With transition-state theory on rev-vdW-DF2//r2SCAN+rVV10, we obtain for the reaction O-SiH2(NEt2)* + O3 → O-SiH(NEt2)(OOOH)* (oxidant's insertion; following O-H* + SiH2(NEt2)2 → O-SiH2(NEt2)* + HNEt2; the grafted Si is bonded to one O of the surface) on α-cristobalite SiO2(101) surface with a single-silanol density of 4.9 nm⁻² (surface cell area 1.63 nm²) (remark: not checked against measurements; a lower path may exist; one determinant describes ozone poorly) a common logarithm of the rate constant in s⁻¹ for the adsorbed reactant to cross the barrier at 300 °C of 10.1 and a common logarithm of the rate constant in s⁻¹ for the adsorbed reactant to cross the barrier at 400 °C of 10.6.